First-principles data

At the r2SCAN+D3(BJ) level, ZrTeSe (space group P-3m1) shows a volume of 28.1 Å^3/atom.